First-principles data

Crystal & Symmetry & Case & Theory & Remark & Result \\
\hline
NiCu$_7$ & Fm$\bar{3}$m & - & DFT-r2SCAN & - & electron-phonon mass enhancement parameter λ 0.092; electron mean free path at room temperature 39.44 nm \\
HfNb$_2$C$_2$ & Immm & - & DFT-r2SCAN & - & electron-phonon mass enhancement parameter λ 0.283; electron mean free path at room temperature 10.57 nm \\
Heusler TiRu2Al & Fm-3m & - & DFT-PBEsol & - & electron-phonon mass enhancement parameter λ 0.495; electron mean free path at room temperature 4.107 nm \\
Mo$_2$W$_3$C$_5$ & Amm2 & keeping the Ta$_2$W$_3$C$_5$ lattice & DFT-PBEsol & - & electron-phonon mass enhancement parameter λ 0.170; electron mean free path at room temperature 19.95 nm \\
Ti2NbMo5 & C2/m & - & DFT-r2SCAN & - & electron-phonon mass enhancement parameter λ 0.630; electron mean free path at room temperature 5.294 nm \\
TiRhCuAl & F$\bar{4}$3m & - & DFT-r2SCAN & - & electron-phonon mass enhancement parameter λ 0.580; electron mean free path at room temperature 2.508 nm \\
Y2Pd2Ge & Immm & - & DFT-r2SCAN & - & electron-phonon mass enhancement parameter λ 0.600; electron mean free path at room temperature 3.693 nm \\
YCuC$_2$ & Amm2 & - & DFT-PBEsol & - & electron-phonon mass enhancement parameter λ 0.661; electron mean free path at room temperature 6.248 nm \\
MgRuNiAl & F$\bar{4}$3m & - & DFT-r2SCAN & - & electron-phonon mass enhancement parameter λ 0.124; electron mean free path at room temperature 24.53 nm \\
Pt$_2$CdZn & Pmmm & keeping the Pt$_2$AgZn lattice & DFT-PBEsol & - & electron-phonon mass enhancement parameter λ 0.152; electron mean free path at room temperature 34.00 nm \\
LaAg$_3$Al$_2$ & Cmmm & - & DFT-r2SCAN & - & electron-phonon mass enhancement parameter λ 0.410; electron mean free path at room temperature 8.726 nm \\
CuAl2 & P2/m & - & DFT-PBEsol & - & electron-phonon mass enhancement parameter λ 0.373; electron mean free path at room temperature 13.82 nm \\
NiAs-type titanium arsenide & P6$_3$/mmc & under +3% shear between [11$\bar{2}$0] and [1$\bar{1}$00] & DFT-PBEsol & - & electron-phonon mass enhancement parameter λ 0.348; electron mean free path at room temperature 3.617 nm \\
AgAl$_3$ & C2/c & keeping the CuAl$_3$ lattice & DFT-r2SCAN & - & electron-phonon mass enhancement parameter λ 0.351; electron mean free path at room temperature 15.60 nm \\
Zr$_6$AuAg & Pm$\bar{3}$ & - & DFT-r2SCAN & - & electron-phonon mass enhancement parameter λ 0.729; electron mean free path at room temperature 2.619 nm \\
WNb & P2$_1$/m & keeping the TaNb lattice & DFT-PBEsol & - & electron-phonon mass enhancement parameter λ 0.324; electron mean free path at room temperature 11.22 nm \\
ZrV$_4$W & F$\bar{4}$3m & keeping the TiV$_4$W lattice & DFT-PBEsol & - & electron-phonon mass enhancement parameter λ 1.531; electron mean free path at room temperature 1.808 nm \\
PtSbTe & Pmn2$_1$ & - & DFT-r2SCAN & - & electron-phonon mass enhancement parameter λ 0.509; electron mean free path at room temperature 5.935 nm \\
Ti$_2$TaAl$_5$ & Pmmm & - & DFT-r2SCAN & - & electron-phonon mass enhancement parameter λ 0.230; electron mean free path at room temperature 12.52 nm \\
TaZr2TiN4 & Pmm2 & on the lattice of HfZr2TiN4 & DFT-PBEsol & - & electron-phonon mass enhancement parameter λ 0.461; electron mean free path at room temperature 5.991 nm \\
V$_3$Ru & Cmcm & - & DFT-PBEsol & - & electron-phonon mass enhancement parameter λ 0.253; electron mean free path at room temperature 11.44 nm \\
Nb$_3$In & Cmcm & - & DFT-r2SCAN & - & electron-phonon mass enhancement parameter λ 0.427; electron mean free path at room temperature 3.808 nm \\
W$_3$Nb & Cmcm & - & DFT-r2SCAN & - & electron-phonon mass enhancement parameter λ 0.187; electron mean free path at room temperature 24.01 nm \\
BaCa & Fd$\bar{3}$m & keeping the BaSr lattice & DFT-r2SCAN & doubtful: two programs disagree under PBEsol & electron-phonon mass enhancement parameter λ 0.181 \\